Simulation summary

The Ca(Zn) defect in indium gallium zinc oxide (ZnInGaO₄) [No. 160] (direction-averaged, ordered cell, neutral charge state, n_def = 1×10^20 cm^-3) was studied in r2SCAN + T-matrix and Boltzmann transport (remark: this method missed its lab check; the real, disordered material conducts heat much less well), where its lattice thermal conductivity κ_L at 200 K equals 36.8 W/mK, its lattice thermal conductivity κ_L at 400 K equals 15.9 W/mK and its lattice thermal conductivity κ_L at 600 K equals 10.3 W/mK.
Within DD-PBE0, fluorine substituting for oxygen in amorphous indium gallium zinc oxide (In:Ga:Zn = 1:1:4) (O site originally coordinated by three Zn at 1.91, 1.95 and 1.96 Å and one In at 2.18 Å) (remark: a learned potential made the glass; not checked against measurements; one site in one model) is found to have an O vacancy filling energy relative to ½F₂ (q = 0 empty, q = +1 filled, E_F at the CBM, negative if exothermic) of -4.15 eV and an O vacancy filling energy relative to ½F₂ (q = +2 empty, q = +1 filled, E_F at the CBM, negative if exothermic) of -5.19 eV.
The Ta(Zr) defect in monoclinic zirconia [No. 14] (charge +1, atom: Zr with 7 O at 2.05 to 2.25 Å, 3.9 Å from the defect) was studied in r2SCAN ΔSCF (remark: such values missed their lab check, which had only other elements), where its Zr 3d core-level binding energy shift from the defect-free crystal equals 0.24 eV, its initial-state contribution to the Zr 3d core-level shift relative to the perfect crystal equals 0.25 eV and its final-state contribution to the Zr 3d core-level shift relative to the perfect crystal equals -0.01 eV.
the gas-phase reaction Sr(C5Me5)2 + HF → Sr(C5Me5)F + C5Me5H was studied in PBE0-D3(BJ) (remark: not checked against measurements), where its molar enthalpy of reaction, Δ_rH_m, at 298 K equals -19.5 kJ/mol and its ΔS_rxn at 298 K and 1 bar equals 33 J/(mol K).
Within transition-state theory on rev-vdW-DF2//r2SCAN+rVV10, the reaction OH* + BuSH → SBu* + H2O (BuSH = butanethiol) on disordered RuO2 layer on Ru(0001), with 3.8 OH per nm² (a model of ruthenium's native oxide) (1.57 nm² cell, gas at 10 Pa) (remark: not checked against measurements; its electronic state is in doubt; one patch of a glass that a learned potential made; other bonds change too) is found to have an E_a for desorption of the gaseous product (Arrhenius, 250 °C) of 0.93 eV and a log10(k_des/s⁻¹) of the gaseous product at 250 °C of 7.8.
Within rev-vdW-DF2, interstitial H at the coincidence interface of Al3Sc(111) with two sheets of graphene (interfacial area of 0.87 nm² per solute, 3:16 surface-cell matching, rotated 30°, strains of 1.8% and 1.8% applied to the graphene) (remark: the same calculation in r2SCAN missed its lab check; an idealized interface, with no sites tried inside the graphene) is found to have a Rice-Wang cohesion enhancement per segregant atom on the graphene fracture face (negative values indicate embrittlement) of 1.87 eV.
the gas-phase dissociation ZnEt(OH) → ZnEt + OH was studied in B2GP-PLYP-D3(BJ)//ωB97X-D3(BJ) (remark: not checked against measurements), where its D_0 equals 4.30 eV.
the gas-phase dissociative ionization e⁻ + ZnMe(OiPr) → ZnMe⁺ + OiPr + 2 e⁻ was studied in ωB97M-V//ωB97X-D3(BJ) (remark: not checked against measurements), where its 0 K thermochemical threshold energy equals 11.05 eV.
Within r2SCAN + SOC + Boltzmann transport with a constant mean free path, HgPt₅P [No. 123] (relaxed using the r2SCAN functional) (remark: not checked against measurements) is found to have a [ρ(B) − ρ(0)]/ρ(0) (orbital, B ⊥ J, mean of three axes, Bλ = 100 T nm) of 1.3 %, a [ρ(B) − ρ(0)]/ρ(0) (orbital, B ⊥ J, mean of three axes, Bλ = 1000 T nm) of 34 %, a longitudinal orbital magnetoresistance Δρ/ρ at Bℓ = 100 T nm, averaged over three axes of 0.35 % and a longitudinal orbital magnetoresistance Δρ/ρ at Bℓ = 1000 T nm, averaged over three axes of 11 %.
a shorted metal-ferroelectric-metal structure of Pca2_1 Hf₀.₅Zr₀.₅O₂(111) with Ru(0001) as top and bottom electrodes (6 cation planes thick, ordered alloy, hcp Ru strained to fit the film, abrupt single-domain model, polarization counted from cubic fluorite, with W in place of all the outermost cations and 1 O added for each outermost cation at its top interface, polarized toward the top interface) was studied in PBEsol on r2SCAN+rVV10 geometries (remark: the same calculation in HSE06 missed its lab check; the film became distorted at an interface), where its n-type SBH (polarization away from the interface) equals 1.52 eV, its Schottky barrier for electrons Φ_Bn (P toward the contact) equals 1.20 eV, its p-type Schottky barrier with polarisation pointing away from the interface equals 2.57 eV and its p-type Schottky barrier with polarisation pointing towards the interface equals 2.89 eV.
Within r2SCAN+rVV10, tetragonal (P42/nmc) ZrO₂ co-doped with 6.25 at.% Si and 6.25 at.% Ti (cation basis) (relaxed lattice parameters and positions (zero stress), one Zr₂₈Si₂Ti₂O₆₄ SQS, no configurational averaging) (remark: the tetragonal cell is distorted, and is tetragonal only on average) is found to have a crystal volume per cation-sublattice site of 33.27 Å3.
Within rev-vdW-DF2, Cp2Ru on a clean Rh(111) surface (coverage 1.01 per nm², reacted: split into RuC10H8 (on Rh) and 2 × H (on Rh), 2 C-H bonds opened) (remark: the same calculation in r2SCAN+rVV10 missed its lab check; other products may be lower) is found to have an adsorption energy with surface reaction, referenced to the gas-phase molecule (exothermic negative) of -2.14 eV.